Calculated properties

hybrid DFT (HSE06) predicts that Cr_Ca in triclinic CaGe2O5 (1 out of 4) has a theoretical E_LUMO − E_HOMO of 2.426 eV, a total spin magnetic moment of the cell of 4 μ_B and a largest atomic spin magnetic moment of 3.339 μ_B.
RS-DDH gives N_O (site 1 of 4) in ScLa3O6 (space group Cmc2_1, no. 36) (1 out of 24) a theoretical E_LUMO − E_HOMO of 2.865 eV, a total spin magnetic moment of the cell of 1 μ_B and a largest atomic spin magnetic moment of 0.710 μ_B.
BEEF-vdW predicts that Al_Sn (site 3 of 3) in Sn5SrTe6 (space group C2/m, no. 12) (1 out of 15) has a theoretical E_LUMO − E_HOMO of 0.000 eV.
HISS gives N_O (site 4 of 4) in TiLaP2O8 (space group C2, no. 5) (1 out of 32) a theoretical E_LUMO − E_HOMO of 3.867 eV, a total spin magnetic moment of the cell of 3 μ_B and a largest atomic spin magnetic moment of 0.765 μ_B.
hybrid DFT (HSE06) gives Ga2In2NSb3 (space group C2, no. 5) a theoretical E_LUMO − E_HOMO of 0.000 eV.
hybrid DFT (HSE06) gives a neutral Cd-on-Sb antisite in CdSnAsSb (space group I212121) (32-atom cell) a theoretical E_LUMO − E_HOMO of 0.000 eV.
rev-vdW-DF2 predicts that Nb substituting for Zr (next to 4 S and 2 Se) in ZrSSe (space group Pm) (1 in 8) has a theoretical E_LUMO − E_HOMO of 0.000 eV.
HSEsol gives a neutral Si vacancy (site 3 of 7) in Si13C (space group Imm2) (28-atom cell) (remark: doubtful: the moment doesn't fit the electron count, so bands are partly filled on this k-mesh) a theoretical E_LUMO − E_HOMO of 0.000 eV, a total spin magnetic moment of the cell of 0.999 μ_B and a largest atomic spin magnetic moment of 0.305 μ_B.
DD-r²SCANH predicts that a neutral Sr-on-K antisite (site 1 of 2) in K2SrSnCl6 (space group R3) (30-atom cell) has a theoretical E_LUMO − E_HOMO of 3.599 eV, a total spin magnetic moment of the cell of 1 μ_B and a largest atomic spin magnetic moment of 0.390 μ_B.
AK13 gives Pt_Zn in chalcopyrite zinc silicon diarsenide (1 out of 10) a theoretical E_LUMO − E_HOMO of 0.588 eV.
mBEEF gives V_Sb^{0} (site 2 of 2) in Ga6P3AsSb2 (space group P3m1, no. 156) (36-atom supercell) a theoretical E_LUMO − E_HOMO of 0.000 eV.
hybrid DFT (HSE06) gives Au_In (site 1 of 2) in bixbyite indium sesquioxide (space group Ia-3, no. 206) (1 out of 16) a theoretical E_LUMO − E_HOMO of 1.621 eV, a total spin magnetic moment of the cell of 2 μ_B and a largest atomic spin magnetic moment of 0.911 μ_B.
mBEEF predicts that C_N (next to 1 Zr) in TiZrBa2N4 (space group P4mm, no. 99) (1 out of 16) has a theoretical E_LUMO − E_HOMO of 0.000 eV.
OFR2 predicts that a neutral Ti vacancy in TiRuO3 (space group R-3) (40-atom cell) has a theoretical E_LUMO − E_HOMO of 0.000 eV.
DD-RSH-CAM gives S_F in lutetium(III) fluoride (LuF3) (space group Pm-3m, no. 221) (1 out of 24) a theoretical E_LUMO − E_HOMO of 6.351 eV, a total spin magnetic moment of the cell of 1 μ_B and a largest atomic spin magnetic moment of 0.545 μ_B.
hybrid DFT (HSE06) predicts that a neutral Sn-on-Si antisite (next to 1 Ge and 3 Sn) in Sn3Ge5Si4 (space group Cm) (36-atom cell) has a theoretical E_LUMO − E_HOMO of 0.018 eV.
DFT (PBEsol) gives Sb_Se (next to 6 Ge) in SnGe5Se3Te3 (space group Cm, no. 8) (1 out of 9) a theoretical E_LUMO − E_HOMO of 0.000 eV and a theoretical maximum bandgap in the neighbourhood of the Fermi energy of 0.247 eV.
DFT (PBEsol) gives Cr substituting for Al in Ti3Al (space group P63/mmc) (1 in 6) (remark: doubtful: the moment doesn't fit the electron count, so bands are partly filled on this k-mesh) a theoretical E_LUMO − E_HOMO of 0.000 eV.
HSE06+D3(BJ) predicts that Ir_Si in orthorhombic silicon(IV) selenide (space group Ibam, no. 72) (1 out of 12) has a theoretical E_LUMO − E_HOMO of 1.150 eV, a total spin magnetic moment of the cell of 1 μ_B and a largest atomic spin magnetic moment of 0.450 μ_B.
mBJ predicts that V_Ge^{0} in NiHfGe (space group F-43m, no. 216) (24-atom supercell) has a theoretical E_LUMO − E_HOMO of 0.000 eV.
HSE06+D3(BJ) gives a neutral W vacancy (next to 6 S) in WSTe (space group P-6m2) (24-atom cell) (remark: doubtful: the moment doesn't fit the electron count, so bands are partly filled on this k-mesh) a theoretical E_LUMO − E_HOMO of 0.000 eV, a total spin magnetic moment of the cell of 1 μ_B and a largest atomic spin magnetic moment of 0.078 μ_B.
DD-r²SCANH gives Ag_i^{0} in potassium tetrafluoroargentate (KAgF4) (space group I4/mcm, no. 140) (24-atom supercell) a theoretical E_LUMO − E_HOMO of 0.000 eV, a total spin magnetic moment of the cell of 1 μ_B and a largest atomic spin magnetic moment of 0.397 μ_B.
MS1 predicts that Hf substituting for Ti (6-fold site) in Ti3Ni4Si4 (space group C2/m) (1 in 9) has a theoretical E_LUMO − E_HOMO of 0.000 eV.
DFT-LDA predicts that vanadium replacing Ge (site 2 of 2) in ordered Sn0.25Ge0.75O2 (space group C2/m, no. 12) (1 out of 9) has a theoretical E_LUMO − E_HOMO of 0.432 eV.
hybrid DFT (HSE06) predicts that Mg_Cr in CrInO2 (space group R-3m, no. 166) (1 out of 7) has a theoretical E_LUMO − E_HOMO of 0.000 eV, a total spin magnetic moment of the cell of 17 μ_B and a largest atomic spin magnetic moment of 2.872 μ_B.
r²SCAN0 gives BiGa8Se7 (space group C2/m, no. 12) (near pair) a theoretical E_LUMO − E_HOMO of 1.232 eV.
hybrid DFT (HSE06) predicts that H4FeO2Br2 (space group C2/m) has a theoretical E_LUMO − E_HOMO of 3.341 eV and a largest atomic spin magnetic moment of 3.554 μ_B.
DFT (PBEsol) gives V_O^{0} (site 4 of 5) in In2Cd2O5 (space group R3m, no. 160) (36-atom supercell) a theoretical E_LUMO − E_HOMO of 0.000 eV.
hybrid DFT (HSE06) gives Bi_Pb (site 2 of 2) in SnPb3Se4 (space group Cmmm, no. 65) (8.33% Bi substitution) a theoretical E_LUMO − E_HOMO of 0.000 eV.
rVV10 gives O_i^{0} in ZrHfSSe3 (space group P3m1, no. 156) (48-atom supercell) a theoretical E_LUMO − E_HOMO of 0.018 eV.
hybrid DFT (HSE06) predicts that Se_C (site 1 of 7) in 21R-carborundum (14.3% Se substitution) has a theoretical E_LUMO − E_HOMO of 0.000 eV.
HSE12 predicts that SnGe5 (space group P6_3mc, no. 186) has a theoretical E_LUMO − E_HOMO of 0.049 eV.